DFT results

crystal  case  method  remark  ionization energy [eV]
BiScSeTe2  2D slab, +4.8% uniaxial strain along a shortest lattice vector  DFT (r2SCAN)  -  5.72
Sb2S3  2D slab, +0.8% biaxial strain in its plane  HSE06@PBE  -  6.15
ordered W0.5Mo0.5Se2  2D slab  hybrid DFT (HSE06)  -  5.64
MoS2  2D slab, +3% uniaxial strain along a shortest lattice vector  DFT (PBEsol)  -  5.81
Sn2GeSe6  2D slab, +1.5% biaxial strain in its plane  DFT (PBE)  -  6.27
Ge4NH4I  2D slab  revPBE  doubtful  4.49
GeSb2Se2Te2  2D slab, -1.5% biaxial strain in its plane  RPBE  doubtful  5.43
W3MoS8  sheet, +2% uniaxial strain in its plane, at right angles to a shortest lattice vector, other dimensions held  HSE06@PBE  -  5.96
PtSe2  sheet  RPBE  -  5.63
ScTeCl  2D slab  r2SCAN+rVV10  -  7.26
SnZn3S2Se2  2D slab  DFT (PBEsol)  doubtful  4.93
SnPtS4  sheet, +3.6% biaxial strain in its plane  DFT (PBE)  -  6.27